When the (11-20) surface of LiOsO3 (space group R-3c) (7.6 Å film) is calculated with GGA-PBEsol, the density of states within about 0.2 eV of the Fermi level is 0.373 states/eV per atom.
We ran PBE+D3(BJ) on a sheet of orthorhombic NiTa2Se5 (1 monolayer) and found that its density of states within about 0.2 eV of the Fermi level is 0.213 states/eV per atom.
When the (11-20) surface of CoNiSi4 (space group R-3m) (3.8 Å film) is calculated with GGA-PBE (remark: doubtful), the density of states within about 0.2 eV of the Fermi level is 0.510 states/eV per atom.
When a sheet of NbS2 (space group P63/mmc, #194) (4-layer stack) is calculated with GGA-PBE, the density of states within about 0.2 eV of the Fermi level is 0.835 states/eV per atom.
We ran rev-vdW-DF2 on a (110) film of CdAg2Li (thickness of about 9 Å, with substitution of the outermost Cd by Zn) (remark: doubtful) and found that its density of states within about 0.2 eV of the Fermi level is 0.403 states/eV per atom.
We ran GGA-PBEsol on the (11-20) surface of MoSiC2 (space group P3m1) (9.3 Å film) and found that its density of states within about 0.2 eV of the Fermi level is 0.391 states/eV per atom.
When the fcc Pd (001) surface (5.9 Å slab) is calculated with r2SCAN meta-GGA, the density of states within about 0.2 eV of the Fermi level is 2.118 states/eV per atom.
We ran r2SCAN+D4 on the Ag (0001) surface (space group R-3m, #166) (21.3 Å slab) and found that its density of states within about 0.2 eV of the Fermi level is 0.280 states/eV per atom.
When beta-MnO2 (space group P42/mnm) is calculated with PW91 (remark: not the ground state; doubtful), the density of states within about 0.2 eV of the Fermi level is 0.141 states/eV per atom and the spin polarisation near the Fermi level is 23.21 %.
When a (111) film of Cu (thickness of about 8 Å, with substitution of the outermost Cu by Au) is calculated with DFT-LDA, the density of states within about 0.2 eV of the Fermi level is 0.284 states/eV per atom.
We ran r2SCAN meta-GGA on the TaTiGe2Si2 (110) surface (space group F222, #22) (8.5 Å slab) and found that its density of states within about 0.2 eV of the Fermi level is 0.559 states/eV per atom.
We ran GGA-PBEsol on Ba2N (space group R-3m, #166) and found that its density of states within about 0.2 eV of the Fermi level is 0.663 states/eV per atom and its mean Fermi velocity is 2.780 10⁵ m/s.
We ran GGA-PBEsol on the AgAu3Pd2 (100) surface (space group C2/m, #12) (6.9 Å slab) (remark: doubtful) and found that its density of states within about 0.2 eV of the Fermi level is 0.474 states/eV per atom.
When the CoRuSi2 (110) surface (space group P4/mmm, #123) (8.1 Å slab) is calculated with optB88-vdW, the density of states within about 0.2 eV of the Fermi level is 0.401 states/eV per atom.
When the Sn4Ir (110) surface (space group Ccce, #68) (5.6 Å slab) is calculated with GGA-PBE, the density of states within about 0.2 eV of the Fermi level is 0.561 states/eV per atom.
We ran GGA-PBEsol on the SnCuO2 (100) surface (space group P4/nmm, #129) (5.7 Å slab) and found that its density of states within about 0.2 eV of the Fermi level is 0.400 states/eV per atom.
When CuCaP (space group P63/mmc, #194) is calculated with GGA-PBEsol (remark: doubtful), the density of states within about 0.2 eV of the Fermi level is 0.107 states/eV per atom.
We ran GGA-PBEsol on Pt2Si (space group I4/mmm) and found that its density of states within about 0.2 eV of the Fermi level is 0.248 states/eV per atom and its mean Fermi velocity is 10.51 10⁵ m/s.
We ran GGA-PBE on a (001) film of LaSe (thickness of about 9 Å, with substitution of the outermost La by Mn) and found that its density of states within about 0.2 eV of the Fermi level is 0.447 states/eV per atom, its spin polarisation near the Fermi level is -69.88 % and its largest spin moment on one atom is 4.315 μB.
When rock-salt ScSe is calculated with rSCAN, the density of states within about 0.2 eV of the Fermi level is 0.568 states/eV per atom and the mean Fermi velocity is 6.955 10⁵ m/s.
When the Pd4S (100) surface (space group P-421c, #114) (10.2 Å slab) is calculated with GGA-PBEsol, the density of states within about 0.2 eV of the Fermi level is 0.832 states/eV per atom.
When the YB4 (100) surface (space group P4/mbm, #127) (7.0 Å slab) is calculated with r2SCAN meta-GGA (remark: doubtful), the density of states within about 0.2 eV of the Fermi level is 0.171 states/eV per atom.
When Al4Co3 (space group C2/m, #12) is calculated with GGA-PBEsol, the density of states within about 0.2 eV of the Fermi level is 0.890 states/eV per atom.
When the Sc2YN3 (10-10) surface (space group P-3m1, #164) (8.5 Å slab) is calculated with GGA-PBE, the density of states within about 0.2 eV of the Fermi level is 0.368 states/eV per atom.
When a (001) film of GdSb (about 9 Å thick) is calculated with DFT-LDA (remark: doubtful), the density of states within about 0.2 eV of the Fermi level is 0.258 states/eV per atom and the spin polarisation near the Fermi level is -30.22 %.
We ran DFT-LDA on PbTl (space group R-3m, #166) and found that its density of states within about 0.2 eV of the Fermi level is 0.439 states/eV per atom and its mean Fermi velocity is 11.72 10⁵ m/s.
We ran DFT-LDA on the AlFe2B2 (100) surface (space group Cmmm, #65) (7.2 Å slab) and found that its density of states within about 0.2 eV of the Fermi level is 0.732 states/eV per atom, its spin polarisation near the Fermi level is -23.27 % and its largest spin moment on one atom is 0.852 μB.
We ran GGA-PBEsol on L12 AgAu3 and found that its density of states within about 0.2 eV of the Fermi level is 0.266 states/eV per atom and its mean Fermi velocity is 10.05 10⁵ m/s.
We ran DFT-LDA on ScGe (space group Cmcm, #63) and found that its density of states within about 0.2 eV of the Fermi level is 0.514 states/eV per atom and its mean Fermi velocity is 4.299 10⁵ m/s.
We ran GGA-PBE on NbTiC (space group P3m1, #156) and found that its density of states within about 0.2 eV of the Fermi level is 1.018 states/eV per atom and its mean Fermi velocity is 2.501 10⁵ m/s.
We ran GGA-PBEsol on the PdFe (10-10) surface (space group R-3m, #166) (6.2 Å slab) and found that its density of states within about 0.2 eV of the Fermi level is 0.904 states/eV per atom, its spin polarisation near the Fermi level is -66.43 % and its largest spin moment on one atom is 3.020 μB.
We ran GGA-PBE on MoNiSi (space group F-43m) and found that its density of states within about 0.2 eV of the Fermi level is 0.896 states/eV per atom, its mean Fermi velocity is 1.964 10⁵ m/s, its spin polarisation near the Fermi level is 25.35 % and its largest spin moment on one atom is 0.897 μB.